Computed values

Calculations on an In atom (bonded to 7 O at 2.14 to 2.36 Å) in a-InGaZnO4 obtained at a quenching rate of 270 K ps⁻¹ (sample 4, generated by quenching, no defect introduced) with HSE06 on r2SCAN geometries (remark: such values missed their lab check, which had only other elements; a learned potential made the glass; the sign means little, as η is near 1) yield a quadrupole coupling constant C_Q of ¹¹⁵In of 111 MHz.